Calculated properties

A defect pair of a lanthanum-on-aluminum substitution and interstitial oxygen in sapphire (Al2O3) (+1 charge state, S = 1/2, symmetry close to C1) was studied in HSE, where its integrated spin density summed over all Al sites equals 0.00 electrons, its integrated spin density summed over all La sites equals 0.00 electrons and its integrated spin density summed over all O sites equals 1.00 electrons.